Calculated properties

Sc6Mn16Pd7 (Fm-3m) / PBE / largest single-site spin moment (m_max): 3.470 μ_B